Computed values

Formula & Symmetry & Method & Elastic Debye temperature [K] \\
\hline
Ba2OSnSr & P4/mmm, tetragonal & DFT-PBEsol & 246.6 \\
C2SiTi & P3m1, trigonal & DFT-PBEsol & 685.5 \\
LuPSeZr & R3m, rhombohedral & DFT-PBEsol & 337.1 \\
Hg2MgS4Zn & P3m1, trigonal & DFT-PBEsol & 214.9 \\
CoRh & Amm2 & DFT-PBEsol & 454.1 \\
Ta2NbMo5 & C2/m & DFT-PBEsol & 386.4 \\
MgO3P & R-3, rhombohedral & DFT-PBEsol & 780.0 \\
AlMo5 & Cmmm, orthorhombic & DFT-PBEsol & 408.9 \\
Cu5Ir2 & C2/m, monoclinic & DFT-PBEsol & 320.4 \\
MgGa2GeN4 & I-42m & DFT-r2SCAN & 642.5 \\
Ag2CoSn & P63/mmc & DFT-PBEsol & 259.8 \\
AlGaMgS2Te2 & P1, triclinic & SevenNet-0 (machine-learned potential) & 209.5 \\